DFT results

r2SCAN+rVV10 with HSE06 band edges gives F vacancy in NbOF3 in Cmcm (site 8g at 0.22 0.29 0.25, in the growth that favours it most) (remark: further charges may be stable) a formation energy with Fermi level in mid gap of -1.45 eV. r2SCAN with HSE06 band edges predicts that Si substituting for Ga (Si_Ga) in Ga7AlP8 in F-43m (4a site, fractional coordinates 0, 0, 0, growth limit where the defect forms most readily) has a formation energy with Fermi level in mid gap of 0.18 eV. r2SCAN+rVV10 with HSE06 band edges gives Br on Te's site in BaPdTe in I41md (in the growth that favours it most) a formation energy with Fermi level in mid gap of 1.56 eV. r2SCAN with HSE06 band edges gives Li substituting for Mg (Li_Mg) in Mg2Ti3O8 in P6_3mc (2b site (1/3, 2/3, 0), under the growth conditions most favorable for the defect) a formation energy with Fermi level in mid gap of 0.43 eV. r2SCAN+rVV10 with HSE06 band edges predicts that Pb substituting for Bi (Pb_Bi) in Bi3InSn2Se8 in C2/m (4i site, fractional coordinates 0.35, 0, 0.14, growth regime where this defect forms most readily) has a formation energy with Fermi level in mid gap of 0.31 eV. r2SCAN with HSE06 band edges predicts that a Na antisite on the K site (Na_K) in KNaNdTaO5 in P4/nmm (in the growth limit that most favours this defect) has a formation energy with Fermi level in mid gap of 0.52 eV. r2SCAN with HSE06 band edges predicts that a native H interstitial (H_i) in K4B10O15(OH)4 in C2/c (in the growth limit that most favours this defect) has a formation energy with Fermi level in mid gap of 1.24 eV. r2SCAN with HSE06 band edges predicts that Cl substituting for O (Cl_O) in CsSi(P2O7)F in P2_1 (2a site, fractional coordinates 0.3, 0.39, 0.41, growth limit where the defect forms most readily) (remark: further charges may be stable) has a formation energy with Fermi level in mid gap of 1.42 eV. r2SCAN with HSE06 band edges gives Ba substituting for K (Ba_K) in potassium borohydride (KBH4) in P4_2/nmc (chemical potentials set by the host's decomposition products) a formation energy with Fermi level in mid gap of 0.06 eV. r2SCAN with HSE06 band edges predicts that a native O interstitial (O_i) in SrCa3O4 in Pm-3m (in the growth limit that most favours this defect) (remark: further charges may be stable) has a formation energy with Fermi level in mid gap of 1.96 eV. r2SCAN with HSE06 band edges predicts that C substituting for Si (C_Si) in Ru2HfSi in Fm-3m (in the growth limit that most favours this defect) (remark: further charges may be stable) has a formation energy with Fermi level in mid gap of 4.18 eV. r2SCAN with HSE06 band edges predicts that Mg substituting for Cu (Mg_Cu) in CuZnGaSe3 in Cm (in the growth limit that most favours this defect) has a formation energy with Fermi level in mid gap of 0.39 eV. r2SCAN with HSE06 band edges gives a Si antisite on the B site (Si_B) in Ba3Si2B6O16 in P-1 (2i site, fractional coordinates 0.32, 0.76, 0.3, growth regime where this defect forms most readily) a formation energy with Fermi level in mid gap of 0.34 eV. r2SCAN with HSE06 band edges gives Mg vacancy in Mg3BN3 in P4/mmm (site 2h at 0.5 0.5 0.26, in the growth that favours it most) (remark: further charges may be stable) a formation energy with Fermi level in mid gap of 2.10 eV. r2SCAN+rVV10 with HSE06 band edges gives a H interstitial defect (H_i) in Hg2BeTe3 in Cmc2_1 (in the growth limit that most favours this defect) a formation energy with Fermi level in mid gap of 1.83 eV. r2SCAN with HSE06 band edges predicts that H substituting for O (H_O) in α-quartz silica in P3_221 (in the growth limit that most favours this defect) has a formation energy with Fermi level in mid gap of 2.27 eV.